DFT results

A neutral H interstitial in BeZnSe2 (R3m) (28-atom cell, from the pure elements) was studied in r²SCAN, where its E_f equals 2.17 eV.
the CoNiAl2 (100) surface (#4) (9.1 Å thick film) was studied in r²SCAN, where its density of states within about 0.2 eV of the Fermi energy equals 0.531 states/eV per atom.